Computed values

According to RPBE//rev-vdW-DF2, the reaction NbCl5* → NbCl4* + Cl* on Si-terminated NbSi2(10-12) precovered with 13.7 Si per nm² (1.53 nm² cell) (remark: the layer has a lower arrangement that the search missed; the surface itself rearranges) has an apparent activation energy relative to the gas-phase reactant of -0.28 eV and a change in transition-state energy from the clean surface, with both energies relative to the gas of 0.24 eV.
At the r²SCAN level, oxygen vacancy near the SiO<sub>2</sub>/GaN(1-100) interface (2-coordinated site (all Si) in amorphous SiO<sub>2</sub>, 2.3 Å away from interface 1) (remark: one site in one model; a metastable level in HSE06; the same calculation in HSE06 missed its lab check) shows a (+2/+1) charge transition level above the VBM of GaN of 1.25 eV and a (+1/0) charge transition level above the VBM of GaN of 0.43 eV.
At the RPBE level, near-interface O vacancy in HfSiO<sub>4</sub>/Si(001) (7.1 Å into the amorphous HfSiO4 from interface 1, the upper (001) face of Si against HfSiO4, total charge 0, reaction: the O vacancy + H2 → 2 H on its cations) (remark: one path at one site in one model; not checked against measurements) shows an initial-state energy relative to the isolated neutral site and gas-phase H<sub>2</sub> of 0.04 eV, an apparent reaction barrier measured from the isolated neutral site and gaseous H<sub>2</sub> of 0.83 eV and a FS energy referenced to the separated reactants, neutral site and gas-phase H<sub>2</sub> of -0.07 eV.
At the optB88-vdW on rev-vdW-DF2 geometries level, an ordered monolayer of the thiol C11H24S (R-SH → RS* + H*, R = undecyl, H* on a surface anion) on bare rutile TiO2(110) (remark: not checked against measurements; sensitive to the slab's thickness; a small difference, which magnifies errors; at one density or more, protons moved, so the layer isn't quite the equation's product) shows an incremental reaction energy per added molecule (2.61 → 3.49 nm⁻², negative if exothermic) of -2.0 eV.